Relaxed structures from a DFT study of these cases:
- bis(ethylcyclopentadienyl)ruthenium adsorbed on a full inhibitor layer of butanoic acid (bound by nPrCOOH → C4H7O2* + ½ H2; 6.1 per nm²) on bare Cu(111)
- the reaction Ru(EtCp)2 → C14H17Ru* + H* (by C-H scission; Ru(EtCp)2 = bis(ethylcyclopentadienyl)ruthenium) at a full inhibitor layer of butanoic acid (bound by nPrCOOH → C4H7O2* + ½ H2; 6.1 per nm²) on bare Cu(111)
- the reaction Ru(EtCp)2 → Ru(EtCp)* + EtCp* (Ru(EtCp)2 = bis(ethylcyclopentadienyl)ruthenium) at a full inhibitor layer of butanoic acid (bound by nPrCOOH → C4H7O2* + ½ H2; 6.1 per nm²) on bare Cu(111)
- the reaction [C4H7O2]* + Ru(EtCp)2 → EtCp* + [C4H7O2]Ru(EtCp)* (Ru(EtCp)2 = bis(ethylcyclopentadienyl)ruthenium) at a full inhibitor layer of butanoic acid (bound by nPrCOOH → C4H7O2* + ½ H2; 6.1 per nm²) on bare Cu(111)
- bis(ethylcyclopentadienyl)ruthenium adsorbed on a full inhibitor layer of butanoic acid (bound by nPrCOOH → C4H7O2* + ½ H2; 6.1 per nm²), less one molecule per cell, on bare Cu(111)
- the reaction Ru(EtCp)2 → C14H17Ru* + H* (by C-H scission; Ru(EtCp)2 = bis(ethylcyclopentadienyl)ruthenium) at a full inhibitor layer of butanoic acid (bound by nPrCOOH → C4H7O2* + ½ H2; 6.1 per nm²), less one molecule per cell, on bare Cu(111)
- the reaction Ru(EtCp)2 → Ru(EtCp)* + EtCp* (Ru(EtCp)2 = bis(ethylcyclopentadienyl)ruthenium) at a full inhibitor layer of butanoic acid (bound by nPrCOOH → C4H7O2* + ½ H2; 6.1 per nm²), less one molecule per cell, on bare Cu(111)
- the reaction [C4H7O2]* + Ru(EtCp)2 → EtCp* + [C4H7O2]Ru(EtCp)* (Ru(EtCp)2 = bis(ethylcyclopentadienyl)ruthenium) at a full inhibitor layer of butanoic acid (bound by nPrCOOH → C4H7O2* + ½ H2; 6.1 per nm²), less one molecule per cell, on bare Cu(111)

They can include metastable forms and reference structures, such as a clean host or a free molecule. Learned potentials proposed many of the starting structures, and made any amorphous part.

A slab (C46Cu108H74O16Ru), relaxed in r2SCAN+rVV10 with the first 54 atoms held:
245
Lattice="13.0813 0 0 -6.5407 11.3288 0 0 0 32.5" pbc="T T F"
Cu 2.907 0 6
Cu 7.267 0 6
Cu 11.628 0 6
Cu 0.727 1.259 6
Cu 5.087 1.259 6
Cu 9.448 1.259 6
Cu -1.454 2.518 6
Cu 2.907 2.518 6
Cu 7.267 2.518 6
Cu 0.727 3.776 6
Cu 5.087 3.776 6
Cu 9.448 3.776 6
Cu -1.454 5.035 6
Cu 2.907 5.035 6
Cu 7.267 5.035 6
Cu -3.634 6.294 6
Cu 0.727 6.294 6
Cu 5.087 6.294 6
Cu -1.454 7.553 6
Cu 2.907 7.553 6
Cu 7.267 7.553 6
Cu -3.634 8.811 6
Cu 0.727 8.811 6
Cu 5.087 8.811 6
Cu -5.814 10.07 6
Cu -1.453 10.07 6
Cu 2.907 10.07 6
Cu 1.454 0 8.056
Cu 5.814 0 8.056
Cu 10.174 0 8.056
Cu -0.727 1.259 8.056
Cu 3.634 1.259 8.056
Cu 7.994 1.259 8.056
Cu 1.454 2.518 8.056
Cu 5.814 2.518 8.056
Cu 10.174 2.518 8.056
Cu -0.727 3.776 8.056
Cu 3.634 3.776 8.056
Cu 7.994 3.776 8.056
Cu -2.907 5.035 8.056
Cu 1.454 5.035 8.056
Cu 5.814 5.035 8.056
Cu -0.727 6.294 8.056
Cu 3.634 6.294 8.056
Cu 7.994 6.294 8.056
Cu -2.907 7.553 8.056
Cu 1.454 7.553 8.056
Cu 5.814 7.553 8.056
Cu -5.087 8.811 8.056
Cu -0.727 8.811 8.056
Cu 3.634 8.811 8.056
Cu -2.907 10.07 8.056
Cu 1.454 10.07 8.056
Cu 5.814 10.07 8.056
Cu -2.192 8.794 10.049
Cu 6.525 1.24 10.114
Cu 2.165 1.262 10.124
Cu 10.902 1.262 10.068
Cu -0.034 2.513 10.138
Cu 8.712 2.503 10.089
Cu 6.527 3.748 10.136
Cu 10.897 3.725 10.064
Cu -0.013 5.008 10.082
Cu 4.349 4.994 10.113
Cu 8.713 5.018 10.114
Cu -2.191 6.278 10.093
Cu 2.183 6.293 10.119
Cu 6.551 6.28 10.099
Cu 0.01 7.526 10.112
Cu 4.36 7.532 10.066
Cu 8.704 7.513 10.111
Cu 2.179 8.811 10.149
Cu 6.539 8.803 10.11
Cu 0.007 10.044 10.121
Cu -4.381 10.091 10.096
Cu 4.344 10.067 10.114
Cu -2.18 11.296 10.093
Cu 2.168 11.309 10.135
Cu 6.526 11.315 10.118
Cu 4.339 2.511 10.157
Cu 2.16 3.762 10.151
Cu -1.489 4.968 12.028
Cu 5.117 6.256 12.044
Cu -3.676 8.82 12.011
Cu 11.606 0.028 12.129
Cu 5.084 1.209 12.111
Cu 0.678 1.279 12.143
Cu 9.526 1.279 12.093
Cu 7.309 2.453 12.132
Cu 9.464 3.749 12.063
Cu 2.937 5.036 12.142
Cu 7.281 5.03 12.129
Cu 0.685 6.22 12.119
Cu -1.488 7.517 12.075
Cu 2.942 7.527 12.137
Cu 5.095 8.805 12.077
Cu -1.469 9.997 12.086
Cu -3.651 11.323 12.132
Cu 2.818 2.536 12.213
Cu 0.609 3.714 12.178
Cu 5.104 3.733 12.226
Cu -3.63 6.325 12.191
Cu 7.252 7.564 12.165
Cu 0.777 8.714 12.19
Cu -5.841 10.118 12.176
Cu 2.888 10.093 12.236
Cu 0.688 11.261 12.156
H 10.667 0.949 13.251
Cu -1.27 2.225 13.254
O 10.619 4.081 13.723
O 4.017 0.472 13.805
O 4.083 7.995 13.798
O -1.618 8.791 13.762
O 0.572 5.201 13.924
O 7.959 2.171 14
O 7.124 0.095 14.136
O 7.291 4.966 14.064
O 2.803 5.29 14.095
O 7.301 7.783 14.114
O -5.564 10.017 14.142
O 2.873 2.34 14.245
O 5.388 3.782 14.2
O -3.172 6.143 14.206
O 0.545 8.428 14.208
O 3.167 9.975 14.286
C 7.683 1.104 14.634
C 3.644 1.426 14.592
C -2.765 5.027 14.564
C 1.664 5.185 14.598
C -0.631 8.614 14.576
C 3.849 8.98 14.598
C 6.401 4.343 14.702
C 7.588 8.872 14.677
H 0.595 1.209 14.844
C -0.238 1.907 14.941
H 0.175 2.894 15.159
H 5.324 1.655 15.764
H 5.428 9.555 15.818
H -3.273 9.978 15.815
H 11.582 0.413 15.887
C 4.553 8.903 15.928
H 9.205 0.897 16.024
C 4.277 1.391 15.953
C -2.554 4.682 16.006
H 4.928 7.887 16.041
C -1.009 8.68 16.025
C 8.122 1.066 16.07
C 11.895 1.444 16.07
H 10.988 2.048 16.085
H -1.487 4.445 16.098
C 1.562 4.988 16.081
H -2.026 8.301 16.1
C -5.003 8.784 16.099
H 10.007 3.735 16.184
C 6.595 4.295 16.198
H -4.47 7.836 16.182
H -1.077 9.75 16.246
H 4.289 0.353 16.288
H 1.711 3.918 16.253
H 7.629 3.988 16.377
H 0.545 5.215 16.401
H 7.051 6.371 16.38
H -4.632 10.883 16.413
H 7.989 2.057 16.507
H 3.58 5.477 16.511
C -4.107 9.931 16.517
H 1.22 10.353 16.511
H 5.931 3.551 16.634
H 2.503 6.844 16.59
H 3.766 3.334 16.659
H 5.371 6.001 16.652
H -2.573 6.693 16.726
H -0.105 6.923 16.83
H 0.952 8.304 16.752
H 7.209 8.701 16.764
H 6.401 0.067 16.867
C 6.384 5.653 16.858
C 2.594 5.789 16.855
H 9.005 5.841 16.94
C 0.947 11.322 16.925
C 3.683 2.302 17.005
C -2.993 5.729 17.008
C -0.066 8.001 16.995
H 2.616 2.088 17.112
H 2.751 8.914 17.1
H 3.634 10.422 17.148
C 3.756 9.338 17.15
C -0.474 1.543 17.398
H 6.759 10.787 17.739
H -0.525 3.725 17.874
C -3.629 9.718 17.943
C 0.264 0.495 18.029
H -3.14 8.748 18.047
C -0.138 2.746 18.096
H 5.45 2.343 18.28
H -2.919 10.482 18.265
C 7.938 0.145 18.366
H 8.998 0.401 18.403
C 4.38 2.128 18.35
C -2.586 5.377 18.43
C 2.458 5.594 18.356
C 6.611 5.585 18.363
H 4.623 7.809 18.41
C 4.424 8.883 18.441
C -0.383 8.31 18.452
H 2.66 4.556 18.624
H 7.584 5.141 18.597
H -1.507 5.483 18.573
H -0.511 9.383 18.607
H 5.37 9.4 18.611
H -4.47 9.727 18.641
H 4.281 1.104 18.717
H 10.24 4.344 18.671
H 1.445 5.828 18.696
H 5.847 4.97 18.846
H 6.581 6.577 18.821
H -1.304 7.825 18.775
H 7.392 0.952 18.861
H 3.151 6.227 18.913
C 1.114 1.052 19.037
H 1.248 10.566 18.953
C 0.859 2.458 19.08
H 3.96 2.789 19.112
H 0.419 7.968 19.112
H -3.077 6.028 19.157
H 3.789 9.079 19.307
H 8.841 2.585 19.411
H 1.815 0.515 19.657
Ru 12.189 1.392 19.676
H 1.326 3.169 19.744
H 3.159 11.119 20.147
C 9.117 2.703 20.462
C 10.422 0.433 20.618
H 9.393 3.751 20.597
C 10.3 1.848 20.792
H 7.06 3.014 21.094
H 7.606 1.337 21.224
C 5.087 11.323 21.239
C 7.911 2.378 21.347
H 5.445 10.306 21.283
C 11.448 2.278 21.526
C 12.268 1.141 21.804
H -1.428 3.298 21.82
H 0.123 1.147 22.341
H 8.152 2.531 22.401
